| crystal | case | theory | remark | result |
|---|---|---|---|---|
| oxygen interstitial defect in a-In-Ga-O, In/Ga = 2/1 | at a site where it rests at charge 0 as a peroxide ion, with O bonded to Ga at 2.14 Å, In at 2.24 Å, In at 2.44 Å, and O bonded to Ga at 2.05 Å, In at 2.23 Å, In at 2.40 Å, In at 2.63 Å, Fermi level at the conduction band minimum, against ½O2 | DFT-r2SCAN | a learned potential made the glass; not checked against measurements, and a related check on crystals missed; a single hole may be bound too weakly; one site in one model; a lower form of another sort isn't counted | ΔE_f (charge -1) 0.08 eV |
| La on Al's site near the interface of amorphous Al2O3 on amorphous InGaZnO4 | 0.7 Å into the amorphous InGaZnO4 from interface 2, at a site bonded to 4 O, Fermi level at the VBM of amorphous InGaZnO4, against double hcp La and fcc Al | DFT-r2SCAN | one site in one model; includes a wider rearrangement of the stack; not checked against measurements | ΔE_f, charge state 0 0.22 eV |
| CH3CCHC(CH3)O adsorbed on the Al-terminated Ni2Al3(10-11) surface | - | r2SCAN+rVV10//rev-vdW-DF2 | the same calculation in rev-vdW-DF2 missed its lab check | formation energy referenced to gas-phase CH4, H2O and H2 3.56 eV |
| SiCl adsorbed on Rh(100) | - | r2SCAN+rVV10//rev-vdW-DF2 | the same calculation in rev-vdW-DF2 missed its lab check | formation energy referenced to gas-phase SiH4, HCl and H2 -3.85 eV |
| Al(N(CH3)2)(dmap) adsorbed on Al/Cu-terminated θ-CuAl2(101) | dmap: 1-dimethylamino-2-propoxide | rev-vdW-DF2 | this method missed its lab check | formation energy E_f with respect to solid aluminum and gaseous CH4, H2O, NH3 and H2 2.80 eV |
| an N vacancy near the interface of Al2O3 on Al0.25Ga0.75N(0001) | 6.1 Å into the Al0.25Ga0.75N from interface 2, the N face, (000-1), of Al0.25Ga0.75N against Al2O3, at a site bonded to 4 Ga, Fermi level at the VBM of Al0.25Ga0.75N, against N2 molecules | DFT-HSE06 | one site in one model; not converged with the cell's size; not checked against measurements | ΔE_f, charge state +3 -1.24 eV |
| F-precovered Ir(111) (7.8 F per nm²) with adsorbed CF2C(O)O | 1.03 nm² cell | r2SCAN+rVV10//rev-vdW-DF2 | the same calculation in rev-vdW-DF2 missed its lab check on clean surfaces | reaction energy of formation from gaseous H2O, CH4, HF and H2 4.17 eV; ΔΔE_ads vs. clean surface (positive = weaker binding) 0.16 eV |
| interstitial H near the interface of HfO2/SiO2 on Si(001) | 0.5 Å into the amorphous SiO2 from interface 4, the lower (001) face of Si against SiO2, bonded to 1 O at charge +1, bonded to 1 Si at charge -1, Fermi level at the VBM of Si, against H2 molecules | DFT-HSE06 | one site in one model; its depth differs with its charge; not checked against measurements | ΔE_f, charge state +1 0.35 eV; ΔE_f, charge state -1 1.33 eV |
| interfacial O vacancy in the SiO2/Si(001) model 3 | 0.4 Å into the amorphous SiO2 from interface 1, at a site bonded to 2 Si, Fermi level at the VBM of Si, against O2 molecules | DFT-HSE06 | one site in one model; not checked against measurements | ΔE_f, charge state +2 7.14 eV; ΔE_f, charge state +1 7.41 eV; ΔE_f, charge state 0 4.86 eV |
| interstitial O2 molecule in a-InGaZnO of composition In:Ga:Zn = 2:1:3 | at a site beside a void where it rests at charge 0 as a triplet O2 molecule, with O bonded to Zn at 2.28 Å, and O bonded to Zn at 2.19 Å, Fermi level at the conduction band minimum, against O2 gas | DFT-r2SCAN | a learned potential made the glass; not checked against measurements, and a related check on crystals missed; without dispersion; one site in one model | ΔE_f (charge -1) 0.11 eV; ΔE_f (charge -2) -0.23 eV |
| Al vacancy near the interface of SiO2 on the polar faces of Al0.25Ga0.75N | 3.9 Å into the Al0.25Ga0.75N from interface 2, the N face, (000-1), of Al0.25Ga0.75N against SiO2, at a site bonded to 4 N, Fermi level at the VBM of Al0.25Ga0.75N, against fcc Al | DFT-r2SCAN | one site in one model; a broken-symmetry spin state; not checked against measurements | ΔE_f, charge state +1 9.10 eV |
| interstitial-type O defect near the boundary of non-crystalline HfO2 on non-crystalline In2O3 | 5.0 Å into the amorphous In2O3 from interface 2, bonded to 2 In + 1 O at charge +2, bonded to 3 In at charge -2, Fermi level at the VBM of amorphous In2O3, against O2 molecules | DFT-HSE06 | one site in one model; includes a wider rearrangement of the stack; not converged with the cell's size; not checked against measurements | ΔE_f, charge state -1 3.08 eV; ΔE_f, charge state -2 4.63 eV |
| MoO(OH)Cl2(ads) on the mixed Mo–Si termination of tetragonal MoSi2(110) | - | r2SCAN+rVV10//rev-vdW-DF2 | the same calculation in rev-vdW-DF2 missed its lab check | ΔE_f [Mo(s), HCl(g), H2O(g), H2(g) reference] -4.50 eV |
| N(CH3)2 adsorbed on Al/Cu-terminated η2-CuAl(001) (axes b < c < a) | - | r2SCAN+rVV10//rev-vdW-DF2 | the same calculation in rev-vdW-DF2 missed its lab check | formation energy referenced to gas-phase CH4, NH3 and H2 0.99 eV |